formula, symmetry, case, method, result
Au3Ag, "C2/m, No. 12", "(010) face, 5.7 Å slab", PW91, density of states within about 0.2 eV of the Fermi energy 0.358 states/eV per atom
ZrSnSe4, "P2/m, No. 10", -, optB88-vdW, density of states within about 0.2 eV of the Fermi energy 0.279 states/eV per atom; arithmetic mean of the Voigt and Reuss shear moduli 14.82 GPa; Young's modulus E in the Hill approximation 38.57 GPa; Hill-averaged Poisson ratio 0.301